Calculated properties

Sc5Co5Ga (Cmcm) | r2SCAN meta-GGA | magnetic moment: 0.0 μB per atom
Fe2CoP (I-4) | r2SCAN meta-GGA | magnetic moment: 1.5 μB per atom